Task: estimate the r²SCAN result for AgGaAl2 in P4/mmm.
Answer: states at the Fermi level per eV per atom of its element (Ag 4d) 0.054, states at the Fermi level per eV per atom of its element (Ga 4s) 0.12, states at the Fermi level per eV per atom of its element (Ga 4p) 0.18 and states at the Fermi level per eV per atom of its element (Al 3p) 0.28

Q: What does r²SCAN give for VTi4N in Cmc21?
A: The states at the Fermi level per eV per atom of its element (Ti 3d) is 0.76, the states at the Fermi level per eV per atom of its element (V 3d) is 0.81 and the states at the Fermi level per eV per atom of its element (N 2p) is 0.042.

Task: estimate the r²SCAN+rVV10 result for Bi2AuBa in Cmcm.
Answer: states at the Fermi level per eV per atom of its element (Ba 5d) 0.26, states at the Fermi level per eV per atom of its element (Au 5d) 0.12, states at the Fermi level per eV per atom of its element (Bi 6s) 0.035 and states at the Fermi level per eV per atom of its element (Bi 6p) 0.48

Task: estimate the r²SCAN result for PtGe2 in P21/c.
Answer: states at the Fermi level per eV per atom of its element (Pt 5d) 0.14, states at the Fermi level per eV per atom of its element (Ge 4s) 0.039 and states at the Fermi level per eV per atom of its element (Ge 4p) 0.45

Task: estimate the r²SCAN+rVV10 result for Sn4AsSe7 in Cm.
Answer: states at the Fermi level per eV per atom of its element (Sn 5s) 0.24, states at the Fermi level per eV per atom of its element (Sn 5p) 0.056, states at the Fermi level per eV per atom of its element (As 4s) 0.085, states at the Fermi level per eV per atom of its element (As 4p) 0.22 and states at the Fermi level per eV per atom of its element (Se 4p) 0.33

Task: estimate the r²SCAN result for GaAu3La2Ge4 in P-4m2.
Answer: states at the Fermi level per eV per atom of its element (Ge 4p) 0.23

Task: estimate the r²SCAN result for Ca8B3N8 in C2/m.
Answer: states at the Fermi level per eV per atom of its element (Ca 3d) 0.069, states at the Fermi level per eV per atom of its element (B 2p) 0.037 and states at the Fermi level per eV per atom of its element (N 2p) 0.035

Task: estimate the r²SCAN result for SnAlS2 in R-3m.
Answer: states at the Fermi level per eV per atom of its element (Al 3p) 0.009, states at the Fermi level per eV per atom of its element (Sn 5s) 0.13, states at the Fermi level per eV per atom of its element (Sn 5p) 0.30 and states at the Fermi level per eV per atom of its element (S 3p) 0.094

Task: estimate the r²SCAN+rVV10 result for La5BaTe8 in I-4.
Answer: states at the Fermi level per eV per atom of its element (Ba 5d) 0.38, states at the Fermi level per eV per atom of its element (La 5d) 1.11, states at the Fermi level per eV per atom of its element (La 4f) 0.35, states at the Fermi level per eV per atom of its element (Te 5s) 0.012 and states at the Fermi level per eV per atom of its element (Te 5p) 0.067

Q: What does r²SCAN give for GaMg7 in I4/mmm?
A: The states at the Fermi level per eV per atom of its element (Ga 4s) is 0.050 and the states at the Fermi level per eV per atom of its element (Ga 4p) is 0.53.

Task: estimate the r²SCAN result for Al5Au5Ba2 in Amm2.
Answer: states at the Fermi level per eV per atom of its element (Ba 5d) 0.54, states at the Fermi level per eV per atom of its element (Au 5d) 0.056 and states at the Fermi level per eV per atom of its element (Al 3p) 0.27

Q: What does r²SCAN give for IrMgY in Pnma?
A: The states at the Fermi level per eV per atom of its element (Y 4d) is 0.52 and the states at the Fermi level per eV per atom of its element (Ir 5d) is 0.23.